First-principles data

Crystal	Space group	System	Functional	Remark	Δσ_ideal/σ_ideal(pure host) [%]
TiN (titanium nitride)	Fm-3m	ordered alloy with silicon at a site fraction x = 1/8 on the titanium sublattice, neutral Ti7SiN8 cell of symmetry Fm-3m, in tension along [100], other stresses relaxed	r2SCAN	not checked against measurements; earlier instabilities weren't tested; the pure host has one before its peak; too small to tell from the k-mesh's error	-1.4